Computed values

| Compound | Space group | Case | Method | Softest optical mode frequency at q = 0 (negative if unstable) [cm^-1] |
|---|---|---|---|---|
| PtSnS4 | #10 | (001)-plane biaxial strain: -0.75% | MACE-MPA-0+D3(BJ) (machine-learned potential) | 96.77 |
| Mg2HgS2Se | #44 | - | SevenNet-0+D3(BJ) (machine-learned potential) | 47.36 |
| Fe3Si | Pm-3m | - | r2SCAN meta-GGA | 228.3 |
| GeGaSbS4 | I-4m2 | - | GGA-PBE | -128.4 |
| ZnCdSSe | #156 | constrained to the HgZnSSe lattice | MACE-MPA-0 (machine-learned potential) | 46.29 |
| In2SeS | #156 | pressure: 3 GPa | PBE+D3(BJ) | 30.78 |
| silicon carbide | #187 | biaxially strained by +3.6% in the (0001) plane, cell otherwise fixed | DFT-LDA | 65.77 |
| Sn2Pd4Au3 | #164 | - | GGA-PBEsol | 43.33 |